the gas-phase reaction MgCp2(OMe2) → MgCp2 + Me2O was studied in CCSD(T)//PBE0-D3(BJ) (remark: not checked against measurements), where its bond dissociation enthalpy at 298 K equals 21.8 kJ/mol.
Within CCSD(T)//PBE0-D3(BJ), the gas-phase reaction TaF5(PMe3) → TaF5 + PMe3 (remark: not checked against measurements) is found to have a bond dissociation enthalpy at 298 K of 120.1 kJ/mol.
the gas-phase reaction Sr(OMe)2 → Sr(OMe) + OMe was studied in r2SCAN-D4//PBE0-D3(BJ) (remark: not checked against measurements), where its bond dissociation enthalpy at 298 K equals 357.8 kJ/mol.
the gas-phase reaction Ta(NtBu)Me3 → Ta(NtBu)Me2 + Me was studied in ωB97M(2)//PBE0-D3(BJ), where its bond dissociation enthalpy at 298 K equals 343.2 kJ/mol.
Within ωB97M-V//PBE0-D3(BJ), the gas-phase reaction ZrI(OMe)3 → ZrI(OMe)2 + OMe (remark: not checked against measurements) is found to have a bond dissociation enthalpy at 298 K of 469.8 kJ/mol, a Gibbs energy of reaction at 298 K and 1 bar of 418 kJ/mol, a Gibbs energy of reaction at 500 K and 1 bar of 380 kJ/mol and a Gibbs energy of reaction at 700 K and 1 bar of 341 kJ/mol.
Within r2SCAN-D4//PBE0-D3(BJ), the gas-phase reaction Re(SiH3)(CO)5 → Re(CO)5 + SiH3 (remark: not checked against measurements) is found to have a bond dissociation enthalpy at 298 K of 261.4 kJ/mol.
Within ωB97M-V//PBE0-D3(BJ), the gas-phase reaction ZnCl2 → ZnCl + Cl is found to have a bond dissociation enthalpy at 298 K of 430.9 kJ/mol, a Gibbs energy of reaction at 298 K and 1 bar of 390 kJ/mol, a Gibbs energy of reaction at 500 K and 1 bar of 362 kJ/mol and a Gibbs energy of reaction at 700 K and 1 bar of 334 kJ/mol.
Within ωB97M-V//PBE0-D3(BJ), the gas-phase reaction ScEtCl2 → ScCl2 + Et (remark: not checked against measurements) is found to have a bond dissociation enthalpy at 298 K of 273.8 kJ/mol, a Gibbs energy of reaction at 298 K and 1 bar of 222 kJ/mol, a Gibbs energy of reaction at 500 K and 1 bar of 186 kJ/mol and a Gibbs energy of reaction at 700 K and 1 bar of 149 kJ/mol.